Computed values

With r2SCAN, we obtain for Ta5Cr4Mn (P4/mmm, no. 123) a real permittivity ε′ at 633 nm of 9.3 and an absorptive part ε2 of the complex permittivity for 633 nm light of 23.
With r2SCAN, we obtain for La3Ir7Ga2 (R-3m, no. 166) a real permittivity ε′ at 633 nm of -7.5 and an absorptive part ε2 of the complex permittivity for 633 nm light of 30.
With r2SCAN, we obtain for Fe6CoRu (R-3m, no. 166) a real permittivity ε′ at 633 nm of -4.9 and an absorptive part ε2 of the complex permittivity for 633 nm light of 24.
With r2SCAN, we obtain for Sc3Ta2NbC6 (C2/m, no. 12) a real permittivity ε′ at 633 nm of 3.4 and an absorptive part ε2 of the complex permittivity for 633 nm light of 16.
Calculations on Tl3Ca2CeSe6 (C2/m, no. 12) with r2SCAN+rVV10 yield a real permittivity ε′ at 633 nm of 6.5 and an absorptive part ε2 of the complex permittivity for 633 nm light of 5.4.
With r2SCAN, we obtain for Mg7Sn5 (C2/m, no. 12) a real permittivity ε′ at 633 nm of 16 and an absorptive part ε2 of the complex permittivity for 633 nm light of 18.
With r2SCAN, we obtain for V3Zn2N (P4132, no. 213) a real permittivity ε′ at 633 nm of -0.77 and an absorptive part ε2 of the complex permittivity for 633 nm light of 22.
Calculations on HfNbSn4 (I4/mcm, no. 140) with r2SCAN yield a real permittivity ε′ at 633 nm of 3.9 and an absorptive part ε2 of the complex permittivity for 633 nm light of 23.
With r2SCAN+rVV10, we obtain for BaTaSe3 (P63/mmc, no. 194) a real permittivity ε′ at 633 nm of 8.7 and an absorptive part ε2 of the complex permittivity for 633 nm light of 8.0.
Calculations on Nb6RuPd (Pm-3, no. 200) with r2SCAN yield a real permittivity ε′ at 633 nm of -12 and an absorptive part ε2 of the complex permittivity for 633 nm light of 37.
With r2SCAN, we obtain for Tc2N (P63/mmc, no. 194) a real permittivity ε′ at 633 nm of 15 and an absorptive part ε2 of the complex permittivity for 633 nm light of 26.
Calculations on CaHfCu4Al2 (P-6m2, no. 187) with r2SCAN yield a real permittivity ε′ at 633 nm of 0.52 and an absorptive part ε2 of the complex permittivity for 633 nm light of 17.
With r2SCAN+rVV10, we obtain for Sr2Pd3Bi2 (C2/m) a real permittivity ε′ at 633 nm of -0.58 and an absorptive part ε2 of the complex permittivity for 633 nm light of 14.
Calculations on YCu8Al4 (I4/mmm, no. 139) with r2SCAN yield a real permittivity ε′ at 633 nm of -9.9 and an absorptive part ε2 of the complex permittivity for 633 nm light of 14.
With r2SCAN, we obtain for Sr2PdPt3Si4 (P-4m2, no. 115) a real permittivity ε′ at 633 nm of -9.9 and an absorptive part ε2 of the complex permittivity for 633 nm light of 13.
Calculations on ordered Sr0.5Ca0.5Pd5 (Pmmm, no. 47) with r2SCAN yield a real permittivity ε′ at 633 nm of -10 and an absorptive part ε2 of the complex permittivity for 633 nm light of 18.
With r2SCAN, we obtain for skutterudite rhodium triantimonide a real permittivity ε′ at 633 nm of 26 and an absorptive part ε2 of the complex permittivity for 633 nm light of 29.
Calculations on LaTh3Bi4 (Cmmm) with r2SCAN+rVV10 yield a real permittivity ε′ at 633 nm of 9.8 and an absorptive part ε2 of the complex permittivity for 633 nm light of 6.3.
Calculations on La4Ag2Au5 (P2/m) with r2SCAN yield a real permittivity ε′ at 633 nm of -7.2 and an absorptive part ε2 of the complex permittivity for 633 nm light of 11.
With r2SCAN, we obtain for RhAl7 (Fm-3m, no. 225) a real permittivity ε′ at 633 nm of -16 and an absorptive part ε2 of the complex permittivity for 633 nm light of 28.
With r2SCAN, we obtain for BaMg4Al (Pmma, no. 51) a real permittivity ε′ at 633 nm of -12 and an absorptive part ε2 of the complex permittivity for 633 nm light of 29.
With r2SCAN, we obtain for Zr2Se (P4/nmm) a real permittivity ε′ at 633 nm of 5.8 and an absorptive part ε2 of the complex permittivity for 633 nm light of 17.
With r2SCAN, we obtain for VCoRuRh (Pmmm, no. 47) a real permittivity ε′ at 633 nm of -11 and an absorptive part ε2 of the complex permittivity for 633 nm light of 52.
With r2SCAN, we obtain for NbAu8Al2 (C2/m) a real permittivity ε′ at 633 nm of -8.1 and an absorptive part ε2 of the complex permittivity for 633 nm light of 24.